First-principles data

Task: estimate the r2SCAN+rVV10 result for rhombohedral F6 Ta1 Tl1 [R-3, no. 148].
Answer: net spin moment 0.00 μ_B/atom

Q: What does r2SCAN+U give for CuMnP2O7 [C2]?
A: The net spin moment is 0.00 μ_B/atom.

Task: estimate the r2SCAN meta-GGA result for rhombohedral Cr2 Mn2 Ni1 Se6 [R-3, no. 148].
Answer: net spin moment 1.27 μ_B/atom

Q: What does r2SCAN meta-GGA give for monoclinic B1 Hf1 Lu1 O5 [C2/c, no. 15]?
A: The net spin moment is 0.00 μ_B/atom.

Q: What does r2SCAN meta-GGA give for monoclinic Hg2 O4 S1 [P2/c, no. 13]?
A: The net spin moment is 0.00 μ_B/atom.

Task: estimate the r2SCAN meta-GGA result for orthorhombic As2 In3 Sb1 [Imm2, no. 44].
Answer: net spin moment 0.00 μ_B/atom

Q: What does r2SCAN+rVV10 give for NdIn2Bi [P4/mmm] (remark: 4f moments left out)?
A: The net spin moment is 0.00 μ_B/atom.

Task: estimate the DFT (PBE) result for cubic Ag1 Ba2 O6 Re1 [Fm-3m, no. 225].
Answer: net spin moment 0.00 μ_B/atom

Task: estimate the r2SCAN meta-GGA result for cubic Cr1 K2 O6 Tc1 [Fm-3m, no. 225].
Answer: net spin moment 0.00 μ_B/atom

Task: estimate the r2SCAN meta-GGA result for ScAu2Si2 [I4/mmm].
Answer: net spin moment 0.00 μ_B/atom

Q: What does r2SCAN+U give for triclinic Mn1 O3 Tc1 [P-1, no. 2]?
A: The net spin moment is 0.00 μ_B/atom.

Task: estimate the r2SCAN meta-GGA result for hexagonal Fe6 Ge6 Mg1 [P6/mmm, no. 191].
Answer: net spin moment 0.00 μ_B/atom

Task: estimate the r2SCAN meta-GGA result for orthorhombic B1 Mo1 O4 Pb1 [Pmc2_1, no. 26].
Answer: net spin moment 0.00 μ_B/atom

Task: estimate the r2SCAN meta-GGA result for cubic F6 V1 Zr1 [Fm-3m, no. 225].
Answer: net spin moment 0.00 μ_B/atom

Task: estimate the r2SCAN meta-GGA result for cubic CoZrF6.
Answer: net spin moment 0.00 μ_B/atom

Q: What does r2SCAN meta-GGA give for LaSiBO5 [P31]?
A: The net spin moment is 0.00 μ_B/atom.

Q: What does r2SCAN meta-GGA give for Lu2AgNbO6 [Pnnm]?
A: The net spin moment is 0.00 μ_B/atom.

Task: estimate the r2SCAN meta-GGA result for tetragonal B4 La1 Mo4 [P4_2/n, no. 86].
Answer: net spin moment 0.00 μ_B/atom

Q: What does r2SCAN meta-GGA give for tetragonal Be3 Ti1 V1 [P4/mmm, no. 123]?
A: The net spin moment is 0.00 μ_B/atom.

Q: What does r2SCAN meta-GGA give for triclinic K4 Ni1 O4 [P-1, no. 2]?
A: The net spin moment is 0.00 μ_B/atom.

Q: What does DFT (PBE) give for tetragonal Al4 Co1 Li1 Pt1 [P4/mmm, no. 123]?
A: The net spin moment is 0.00 μ_B/atom.

Q: What does r2SCAN meta-GGA give for rhombohedral Ge2 Li5 [R-3m, no. 166]?
A: The net spin moment is 0.00 μ_B/atom.

Task: estimate the DFT (PBE) result for β-Tm2Si2O7 (remark: 4f moments left out).
Answer: net spin moment 0.00 μ_B/atom

Q: What does r2SCAN meta-GGA give for rhombohedral Ag1 Mg5 [R32, no. 155]?
A: The net spin moment is 0.00 μ_B/atom.

Task: estimate the HSE06 hybrid DFT result for monoclinic Dy1 O4 Ta1 [C2/c, no. 15] (remark: 4f moments left out).
Answer: net spin moment 0.00 μ_B/atom

Q: What does r2SCAN+rVV10 give for Al3O3(BO3) [P-3]?
A: The net spin moment is 0.00 μ_B/atom.

Q: What does r2SCAN+U give for monoclinic Cs1 Fe1 Mo2 O8 [C2/m, no. 12]?
A: The net spin moment is 0.00 μ_B/atom.

Task: estimate the r2SCAN meta-GGA result for rhombohedral H3 Mn1 Ru1 [R-3c, no. 167].
Answer: net spin moment 0.00 μ_B/atom

Task: estimate the r2SCAN+rVV10 result for tetragonal Cl1 F3 Re1 [P4/nmm, no. 129].
Answer: net spin moment 0.00 μ_B/atom

Q: What does DFT (PBE) give for TaNbS [P4/nmm]?
A: The net spin moment is 0.00 μ_B/atom.

Q: What does r2SCAN+rVV10 give for tetragonal Mn1 P1 Tl1 [P4/nmm, no. 129]?
A: The net spin moment is 0.00 μ_B/atom.

Q: What does r2SCAN meta-GGA give for orthorhombic Ca1 O4 [Cmmm, no. 65]?
A: The net spin moment is 0.00 μ_B/atom.